Simulation summary

formula; symmetry; method; E_b (hydrogenic donor) [meV]; orbit radius of a donor electron in the hydrogenic model [Å]; static relative permittivity ε_r screening a point charge
Rb2HgI2Cl2; P21/m; r2SCAN+rVV10; 240.56; 5.0; 6.7
ordered Cd0.25Zn0.75GaSbTe; Cm, No. 8; r2SCAN+rVV10; 5.3; 102.8; 13.1
ordered Hg0.5Cd0.5SiAs2; P222_1, No. 17; r2SCAN; 2.2; 187.8; 17.7
HgZn2BeTe4; I-42m; r2SCAN+rVV10; 15.0; 39.4; 12.2
ordered SnTe0.25Se0.75; Cmc2_1, No. 36; r2SCAN+rVV10; 4.4; 48.5; 32.8
HgCdBe3Se5 (mercury cadmium beryllium selenide); P2_1, No. 4; r2SCAN+rVV10; 33.0; 21.1; 10.3
baddeleyite-type hafnium oxide; -; r2SCAN; 133.5; 3.2; 17.5
Sr3(BO3)2; R-3c; r2SCAN; 120.68; 6.8; 9.4
LaInS3 (lanthanum indium sulfide); Pnma, No. 62; r2SCAN; 54.7; 5.8; 23.1
PbCa3Se3S; Pm-3m, No. 221; r2SCAN+rVV10; 8.6; 36.9; 21.1
ordered CuInTe0.5S1.5; C2, No. 5; r2SCAN; 5.9; 93.4; 13.2
CuGaTeSe; I212121; r2SCAN+rVV10; 6.2; 90.1; 12.9
(NH4)2InCl5·H2O; Pnma; r2SCAN+rVV10; 205.17; 5.6; 7.0
ordered Cs0.25Rb0.75CdCl3; Pm, No. 6; r2SCAN+rVV10; 208.79; 5.9; 6.5
Ca12Si3O20H4; P4/n, No. 85; PBEsol; 36.16; 11.7; 17.1
Sr6NaO6F; R-3, No. 148; PBEsol; 30.54; 14.8; 15.6
InGa3Ge2S2; Pc; r2SCAN; 5.0; 95.5; 15.1
Ca3GeSe3S; R3m, No. 160; r2SCAN+rVV10; 2.7; 50.8; 58.4
CaMgSe2; Fd-3m; r2SCAN+rVV10; 42.8; 12.8; 13.1
bismuth metasilicate (Bi2SiO5); Cmc2_1, No. 36; r2SCAN; 12.3; 18.0; 32.9
MgHg8Zn3S12 (magnesium mercury zinc sulfide); Fmm2, No. 42; r2SCAN; 4.2; 99.4; 17.2
LiHg2InS4 (lithium mercury indium sulfide); Pmn2_1, No. 31; r2SCAN+rVV10; 16.7; 34.5; 12.5
lead sesquioxide (Pb2O3); P2_1/c, No. 14; r2SCAN; 74.4; 3.9; 25.6
BiIn3O6 (bismuth indium oxide); Ia-3, No. 206; r2SCAN; 49.9; 7.4; 19.7